## Ti3V3Ga2 (Pmm2)
r²SCAN results
magnetization M: 0.00 μB per atom

## monoclinic MoSeCl3 (C2/c, No. 15)
r2SCAN+U+rVV10 results
magnetization M: 0.00 μB per atom

## cubic Ti2CoRh (Fm-3m, No. 225)
r²SCAN results
magnetization M: 0.41 μB per atom

## cubic Fr2TcF6 (Fm-3m, No. 225)
r²SCAN results
magnetization M: 0.33 μB per atom